First-principles data

## clean monoclinic ZrO2(-111) slab, surface Zr atom (bonded to 5 O, and to F of the adsorbate; 1.0 Å below the adsorbate-free surface's top heavy atom) beside the adsorbed product of the step WF5* → WF4* + F* (earlier: WF6 dissociates at its bond to F), coverage 0.75 × 10¹⁴ cm⁻²
HSE06 ΔSCF on r2SCAN+rVV10 geometries results
remark: its lab check passed, but had no case like this; its calibration, in a metal, may not carry over; the product may have lower forms; less sure for a transition metal in a compound
core-level Zr 3d5/2 binding energy (from the vacuum level of the adsorbate-free surface, calibrated to one measured line): 187.28 eV